First-principles data

* interface between Sc5Si3 and Si(111), with segregated B: r²SCAN interface energy 0.67 J m⁻²
* Eu on GaN(000-1): r²SCAN interface energy -0.31 J m⁻²
* Pd2Si on Cd2SeTe(110): r²SCAN interface energy 0.85 J m⁻²
* interface between TaC and AlN(10-10): r²SCAN interface energy 2.58 J m⁻²
* interface between Nb3Te and 6H-SiC(0001): r²SCAN interface energy 1.81 J m⁻²
* interface between Rh2Ge and CdZnTe2(001): r²SCAN interface energy 1.05 J m⁻²
* interface between TiAl2 and O-terminated diamond(100): r²SCAN interface energy -3.33 J m⁻²
* interface between Ni3Al and β-Ga2O3(010): r²SCAN interface energy 1.10 J m⁻²
* TiCu on Ge(110): r²SCAN interface energy -0.33 J m⁻²
* interface between ErZn12 and Cd2SeTe(110): r²SCAN interface energy 0.39 J m⁻²
* interface between Ca and Ga2AsP(001): r²SCAN interface energy -2.99 J m⁻²
* interface between Ru and c-BN(001): r²SCAN interface energy 4.90 J m⁻²
* interface between OsB2 and GaN(10-10): r²SCAN interface energy 1.68 J m⁻²
* interface between Nb3Sb and AlN(0001): r²SCAN interface energy 2.40 J m⁻²
* interface between TiNi2Ga and Si(110): r²SCAN interface energy 0.38 J m⁻²
* interface between Mo5Si3 and Si(111), with segregated As: r²SCAN interface energy 1.28 J m⁻²
* interface between ReO3 and c-BN(001): r²SCAN interface energy -3.58 J m⁻²
* interface between CoAl and Si(111): r²SCAN interface energy 0.80 J m⁻²
* Mo3Ga on AlAs(001): r²SCAN interface energy 1.55 J m⁻²
* interface between RhSi and Si(100), with segregated S: r²SCAN interface energy 1.20 J m⁻²
* PdSi on Ge(111): r²SCAN interface energy 0.61 J m⁻²
* interface between IrSn2 and AlGaN2(000-1): r²SCAN interface energy 2.28 J m⁻²
* CaSn3 on ZnO(10-10): r²SCAN interface energy -1.19 J m⁻²
* interface between YIn and ZnS(110): r²SCAN interface energy -1.59 J m⁻²